Computed values

SnAl4Pt3La2 (P-4m2, no. 115), Ge replacing Sn, sublattice concentration 1/4 by HSEsol -> DOS near E_F (about ±0.4 eV) 0.477 states/eV per atom